Computed values

Q: What does PBEsol give for Ba2CaTaSe6 (#12)?
A: The V/N is 27.9 Å³/atom.

Task: estimate the r²SCAN+rVV10 result for NiAu2In (#123).
Answer: V/N 16.3 Å³/atom

Task: estimate the MACE-MPA-0 (machine-learned potential) result for NiAuAg2 (#160).
Answer: Voigt–Reuss–Hill shear modulus 31.52 GPa, VRH-averaged elastic modulus E 85.91 GPa, stiffness matrix element C11 162.1 GPa, stiffness matrix element C12 88.32 GPa, stiffness matrix element C13 69.75 GPa and stiffness matrix element C33 161.8 GPa

Q: What does revPBE0 give for SrBr2 (strontium bromide) (#225) (on the lattice of BaBr2)?
A: The theoretical minimum vertical band gap is 6.104 eV.

Task: estimate the PET-OMat-S (machine-learned potential) result for In2Ga2NSb3 (Pmm2).
Answer: ΔE_f 0.07 eV/atom

Task: estimate the r2SCAN result for Ga4Sn (#12).
Answer: lowest zone-centre optic mode frequency (negative when imaginary) 26.55 1/cm

Q: What does HSE06 give for YMn2SiP (#107) (remark: doubtful)?
A: The ΔE_f is -0.67 eV/atom.

Q: What does PBEsol give for Rh5Sb3 (#65)?
A: The Debye characteristic temperature from elastic data is 227.5 K.

Task: estimate the r2SCAN result for Sr2FeO2F2 (#139) (-1.2% uniaxial strain along [110]) (remark: without LO-TO splitting).
Answer: ω_max(Γ) 499 1/cm

Task: estimate the SCAN result for Pt3Si2 (#164).
Answer: V/N 15.6 Å³/atom

Task: estimate the SevenNet-l3i5 (machine-learned potential) result for Zn2Si2P3Sb (#5).
Answer: Voigt–Reuss–Hill shear modulus 29.74 GPa, VRH-averaged elastic modulus E 77.67 GPa, Poisson's ratio ν_H in the Hill approximation 0.306, longitudinal sound velocity v_l (polycrystalline) 5.210 km/s, S-wave velocity of the polycrystalline material 2.757 km/s and Debye characteristic temperature from elastic data 331.0 K

Q: What does r2SCAN give for Pb2MgSnTe4 (#160) (+2% biaxial strain in the (11-20) plane, other dimensions held)?
A: The lowest zone-centre optic mode frequency (negative when imaginary) is 27.49 1/cm.

Q: What does HSE06+D3 give for AgCN (silver cyanide) (#160)?
A: The lowest zone-centre optic mode frequency (negative when imaginary) is 146.1 1/cm.

Q: What does HSE06 give for Li2SrTiO4 (#121)?
A: The theoretical band-gap energy is 6.56 eV.

Task: estimate the PBEsol result for Ni3Ge (#194) (+1.2% uniaxial strain along [1-100]) (remark: without LO-TO splitting).
Answer: ω_max(Γ) 307 1/cm

Task: estimate the r²SCAN+D3(BJ)-ATM result for LiNbO3-type MgTiO3 (R3c) (-1% uniaxial strain along [11-20]).
Answer: theoretical minimum vertical band gap 4.052 eV
Measurements on unstrained MgTiO3 (geikielite, R-3) find a band gap of 3.7 eV.